Calculations on an inhibitor layer of 3-hexyne (bound by hexyne + H* → C6H11*) on amorphous Ta2O5 surface bearing 4.7 OH groups per nm² (1.27 nm² cell, 0.8 molecules per nm²) with r2SCAN+rVV10 (remark: one patch of a glass that a learned potential made; the slab has a lower form; this layer may not form) yield a mean d_C-O at the adsorbate-surface interface of 1.36 Å, a mean charge of a molecule's largest adsorbed fragment from Bader analysis of 0.65 e and a Δμz of the cell relative to the uninhibited surface, with z along the outward normal and positive meaning positive end outward of -0.11 e Å.
Calculations on [BiCl2(H2O)6]⁺(aq) + Cl⁻(aq) ⇌ [BiCl3(H2O)3](aq) + 3 H2O with ωB97M-V/SMD//B3LYP-D4 with 12 explicit outer waters plus a DLPNO-CCSD(T) correction found without them (remark: the same calculation in ωB97M-V/SMD missed its lab check; the method's mean absolute error on like measurements is 2.3 log units) yield a log K for binding at 25 °C of 3.4.
Calculations on gaseous Hf(SiMe3)Cl2 (name: dichloro(trimethylsilyl)hafnium) with ωB97M-V//ωB97X-D3(BJ) (remark: not checked against measurements) yield an adiabatic ionization energy (rearranged cation) of 6.07 eV.
With ωB97M-V/SMD//B3LYP-D4, we obtain for the first transition state in the aqueous cleavage of the In-O bond of In(OH)2(H2O)-OGa(OH)2(H2O) (a cluster model of an oxide of In, Ga, Zn or Sn, such as IGZO or ITO) by HF (3 further explicit waters, etchant at 1 mol/L, a path on which the metal first binds the new group; at this point: In-F forms and In-O breaks) an In-O Wiberg bond order (bond to the leaving group) of 0.36, an IAO partial charge of the central In of 1.59 e, a leaving-oxygen IAO charge of -0.85 e and a forming-bond In–F Wiberg index of 0.15.
Calculations on aluminum-doped Hf0.5Zr0.5O2, monoclinic P21/c polymorph, 12.5% cation-site substitution, 3.12% of O sites vacant as compensation (clamped to the polar phase's (001) plane at 0% biaxial strain, in its own lowest orientation, one quasi-random Hf14Zr14Al4O62 cell) with r2SCAN+rVV10 (remark: not checked against measurements) yield a smallest pseudocubic lattice constant of 4.997 Å, a second-longest pseudocubic lattice parameter of 5.223 Å and a longest pseudocubic lattice constant of 5.228 Å.
With ωB97X-D3(BJ), we obtain for gaseous GaH(OMe)⁺ (singlet, cation of: hydrido(methoxo)gallium) a Hirshfeld partial charge on gallium of 0.98 e, a Hirshfeld (stockholder) charge of the terminal H directly attached to the central Ga of 0.04 e and a Hirshfeld partial charge on the methoxido ligand of -0.02 e.
With PBEsol, we obtain for TiO2 (anatase, 8 f.u.) with V on 1 of the Ti sites and N on 1 of the O sites (lowest arrangement found, stress-free) (remark: the same calculation in r2SCAN+rVV10 missed its lab check; these methods wrongly put other TiO2 phases below rutile) an E_rel (rutile reference) of -50.8 meV per formula unit.
Calculations on fluorinated α-Al2O3(0001) (15.3 bridging F/nm²) with adsorbed CH4 (coverage 0.73 per nm², intact) with RPBE-D3//r2SCAN+rVV10 (remark: not checked against measurements) yield an electronic adsorption energy ΔE_ads, exothermic negative of -0.13 eV.
With HSE06 on r2SCAN geometries, we obtain for an O atom (bonded to 1 In and 2 Zn; 1.75 Å from the defect) at interstitial H (charge +1; as a hydroxyl; nearest metals Zn at 2.5 Å, In at 2.6 Å, Zn at 2.6 Å, Zn at 2.6 Å and Zn at 2.6 Å) in amorphous In-Zn oxide (In:Zn = 1:3) (remark: such values missed their lab check; a learned potential made the glass) a nuclear quadrupole coupling constant C_Q of ¹⁷O of 3.08 MHz.
Calculations on the oxygen-zirconium pair (O_i–Zr_Si) in alpha-quartz silica (charge 0, atom: Zr with 5 O at 1.94 to 2.17 Å, part of the defect) with r2SCAN yield a ground-state q_Bader(Zr) of 2.62 e.
Calculations on the reaction Ga-O + HF → Ga-F + H-O of one molecule with one Ga-O bond in InGaZnO4 (amorphous) (at one 2 Å bond picked for a low transition state, with the attacked Ga bonded to 5 O, and the leaving O to 2 Ga and 2 In at angles of 93°, 100° and 121° to the bond) with r2SCAN+rVV10 (remark: this method missed its lab check on reaction energies; a learned potential made the glass; other bonds change too; the search is unsure in glasses with a metal; the molecule splits at another bond first; the attacked bond doesn't fully break) yield a reaction energy ΔE referenced to the isolated molecule and the bare glass, negative if favorable of -1.11 eV.
Calculations on the gas-phase dissociative electron attachment e⁻ + YCl2(OMe) → YCl(OMe)⁻ + Cl with r2SCAN-D4//ωB97X-D3(BJ) (remark: not checked against measurements) yield a thermochemical threshold at 0 K of 4.41 eV.
Calculations on the gas-phase dedimerization of (MgF2)2 to 2 MgF2 with r2SCAN-D4//ωB97X-D3(BJ) (remark: not checked against measurements) yield a BDE(0 K) of 2.61 eV.
With r2SCAN, we obtain for nitrogen-site phosphorus in AlN (aluminum nitride) (in its lowest form at each charge) (remark: not checked against measurements) a lowest eigenvalue of the elastic dipole tensor in charge state 0 (positive for lattice expansion) of 19.5 eV, a median of the three elastic dipole tensor eigenvalues for the defect with charge 0 (positive when the crystal tends to expand) of 20.5 eV and a P1 in the 0 charge state (elastic dipole principal values ordered P1 ≥ P2 ≥ P3, positive for dilatation of the crystal) of 20.5 eV.
With transition-state theory on r2SCAN+rVV10, we obtain for the reaction HfCp(NMe2)3 → Hf(C5H5)(NMe2)2* + NMe2* (HfCp(NMe2)3 = (cyclopentadienyl)tris(dimethylamido)hafnium) at a full inhibitor layer of ethanol (bound by EtOH → C2H5O* + ½ H2; 4.7 per nm²) on bare (111) face of copper (1.48 nm² cell, gas at 10 Pa) (remark: not checked against measurements; a surface atom is drawn up, over an unknown barrier; an unconfirmed saddle; includes a rearrangement of the surface; the inhibitors move aside, over an unknown barrier; with estimated vibrations) a log10 of the attempt frequency for reaction from the adsorbed state in s⁻¹ at 250 °C of 9.8 and a log10(k/s⁻¹) from the adsorbed state at 250 °C of -3.2.
Calculations on the reaction Mo(NMe2)4 → Mo(NMe2)3* + NMe2* (Mo(NMe2)4 = tetrakis(dimethylamido)molybdenum) on bare (110) face of tungsten (1.13 nm² cell, gas at 10 Pa) with transition-state theory on optB88-vdW//r2SCAN+rVV10 (remark: r2SCAN+rVV10 missed its lab check on sticking probabilities; a higher saddle may lie on the way; a lower, reacted state exists; other bonds change too; the adsorbed molecule has a nearly broken bond) yield a log₁₀ of the net reaction rate per surface site (s⁻¹) at 150 °C, side reactions ignored of 4.2, a log₁₀ of the net reaction rate per surface site (s⁻¹) at 250 °C, side reactions ignored of 4.1, a log₁₀ of the net reaction rate per surface site (s⁻¹) at 350 °C, side reactions ignored of 4.1 and a log₁₀ of the net reaction rate per surface site (s⁻¹) at 450 °C, side reactions ignored of 4.1.
Calculations on the gas-phase dissociative ionization e⁻ + ZrCl3(NMe2) → ZrCl2(NMe2) + Cl⁺ + 2 e⁻ with PBE0-D3(BJ)//ωB97X-D3(BJ) (remark: not checked against measurements) yield a thermochemical threshold at 0 K of 17.93 eV.
Calculations on Al on Ru's site in RuTi in Pm-3m with PBEsol on r2SCAN geometries (remark: not checked against measurements) yield an Al impurity formation energy, referenced to bulk Al and bulk Ru of 0.92 eV.
Calculations on the gas-phase reaction Hf(CH3O)(MeCp)2(CH3) + Si(NH2)4 → Hf(CH3O)(MeCp)2(NH2) + Si(CH3)(NH2)3 (second reactant: a molecular model of an amino group; surface modeled: silicon nitride) with transition-state theory with Eckart tunneling on ωB97M-V//ωB97X-D3(BJ) (remark: not checked against measurements; another of the model's groups binds in the highest saddle, which may lie too low; part of the path wasn't followed, so the barrier may be higher) yield a log10 k at 100 °C (high-pressure limit, k in cm³ molecule⁻¹ s⁻¹) of -31.2, a log10 k at 200 °C (high-pressure limit, k in cm³ molecule⁻¹ s⁻¹) of -28.2, a log10 k at 300 °C (high-pressure limit, k in cm³ molecule⁻¹ s⁻¹) of -26.2 and a log10 k at 400 °C (high-pressure limit, k in cm³ molecule⁻¹ s⁻¹) of -24.8.
With harmonic transition-state theory on RPBE//rev-vdW-DF2, we obtain for the reaction SiH* → H* + Si* on Ru(0001) precovered with 11.8 F per nm² (1.02 nm² cell) (remark: only an estimate, as no saddle converged) a log10 of the reverse rate constant in s⁻¹ at 300 °C, per site at unit coverages of 9.2.
With r2SCAN with semicore states, we obtain for a Ga atom (bonded to 4 O at 1.81 to 1.84 Å) in amorphous mixed oxide of indium, gallium and zinc in the atomic proportions 1:1:4 (defect-free, quenched sample 4) (remark: such values missed their lab check; a learned potential made the glass) a quadrupole interaction constant C_Q of the ⁷¹Ga nucleus of -12.7 MHz.
With transition-state theory on RPBE//r2SCAN+rVV10, we obtain for the reaction Si-H* + HfCl4 → Si-HfCl3* + HCl (ligand exchange on a hydrogen-ended surface) on Si(111) with each top-layer Si atom bearing one H (1.15 nm² cell) (remark: not checked against measurements) a log10 of the gas-surface reaction rate in s⁻¹ per free site at a reactant gas pressure of 1 Torr and 100 °C of -34.1, a log10 of the gas-surface reaction rate in s⁻¹ per free site at a reactant gas pressure of 1 Torr and 200 °C of -26.6, a log10 of the gas-surface reaction rate in s⁻¹ per free site at a reactant gas pressure of 1 Torr and 300 °C of -21.7 and a log10 of the gas-surface reaction rate in s⁻¹ per free site at a reactant gas pressure of 1 Torr and 400 °C of -18.2.
With harmonic transition-state theory on optB88-vdW//rev-vdW-DF2, we obtain for the formation of CO* and OH* from COOH* on the Mo/N-terminated (001) facet of β-phase Mo2N (remark: the same calculation in rev-vdW-DF2 missed its lab check on barriers) a log10(kf/s⁻¹) at 200 °C of 12.1, a log10(kf/s⁻¹) at 300 °C of 12.3, a log10(kf/s⁻¹) at 400 °C of 12.4 and a log10 of the reverse rate constant in s⁻¹ at 300 °C, per site at unit coverages of 5.6.
With r2SCAN on HSE06 geometries, we obtain for the hydrogen-nitrogen pair (H_i–N_O) in anatase titanium dioxide in I41/amd, #141 (charge +1, spin 1/2, about Cs symmetry, nucleus: O with 3 Ti at 1.92 to 1.99 Å, 2.61 Å from the atom with the most spin, mean of 2 alike) (remark: this charge is never the stable one) an eQV_zz/h at the ¹⁷O nucleus of -1.05 MHz and an atomic spin population (Voronoi partitioning) of 0.010 electrons.
Calculations on the gas-phase electron-impact dissociative ionization e + Mo(CO)5(OH2) → Mo(CO)5⁺ + H2O + 2e with B2GP-PLYP-D3(BJ)//ωB97X-D3(BJ) (remark: not checked against measurements) yield a thermochemical threshold at 0 K of 9.24 eV.
With PBEsol on r2SCAN geometries, we obtain for Ru migration by the vacancy mechanism in Ta4N3 in I4/mmm (an ordered alloy, on Ta's site, paired with a vacancy of Ta) (remark: the same calculation in r2SCAN missed its lab check) a diffusion activation energy at constant vacancy concentration of 3.70 eV.
Calculations on gaseous Al2(C7H10F6NO2)2(Me)4 in the saturated vapor over solid Al2(C7H10F6NO2)2(Me)4 (C7H10F6NO2 has SMILES COCCNCC([O-])(C(F)(F)F)C(F)(F)F) (molecular crystal, space group P21/c, 2 formula units per primitive cell, hypothetical packing copied from the In analogue) with r2SCAN-D4//rev-vdW-DF2 (remark: the same calculation in rev-vdW-DF2 missed its lab check on differences between like compounds; melting and decomposition are ignored; this method overstates metal-organics' vapor pressures, on average over tenfold) yield a mole fraction at the temperature giving a vapor pressure of 1 Torr of 9.8e-08.
With r2SCAN-D4//PBE0-D3(BJ), we obtain for the gas-phase reaction YCl3(C2H4) → YCl3 + C2H4 (remark: not checked against measurements) an enthalpy of bond dissociation at 298 K of 76.3 kJ mol⁻¹.
Calculations on the gas-phase ion-pair formation e⁻ + YEtCl2 → YEtCl⁺ (rearranged) + Cl⁻ + e⁻ with r2SCAN-D4//ωB97X-D3(BJ) (remark: not checked against measurements) yield a thermochemical threshold at 0 K of 7.62 eV.
With PBEsol + dilute-defect thermodynamics, we obtain for CoSi2 (cobalt disilicide) in Fm-3m, #225 (0.2 at.% excess Si) (remark: the same calculation in r2SCAN missed its lab check on diffusion in compounds; a lower path may exist) a Q_eff (300 °C, Co antisite-vacancy pair, formation + migration) of 7.43 eV.
With rev-vdW-DF2//r2SCAN+rVV10, we obtain for the ligand transfer F* + SiHCl(CH3)2 → Cl* + SiHF(CH3)2, which hands Cl to a top Al atom (originally bonded to 5 F) on a-AlF3 (1.39 nm² cell) (remark: r2SCAN+rVV10 missed its lab check on barriers; a higher saddle may lie on the way; one site of one small amorphous model; the barrier may be largely the molecule's release from another site) an activation energy Ea, referenced to the adsorbed state of 1.28 eV, a transition state energy with respect to the separated reactants of 0.27 eV and an Ea,rev (from the adsorbed products) of 0.68 eV.
With r2SCAN + Boltzmann transport with a constant mean free path, we obtain for C54 titanium disilicide (r2SCAN structure, axes a < b < c) (remark: not checked against measurements) a relative resistivity change in a transverse magnetic field (orbital effect, averaged over three axes, B times mean free path of 100 T nm) of 0.57 %, a relative resistivity change in a transverse magnetic field (orbital effect, averaged over three axes, B times mean free path of 1000 T nm) of 24 %, a longitudinal orbital magnetoresistance Δρ/ρ at Bℓ = 100 T nm, averaged over three axes of 0.27 % and a longitudinal orbital magnetoresistance Δρ/ρ at Bℓ = 1000 T nm, averaged over three axes of 10 %.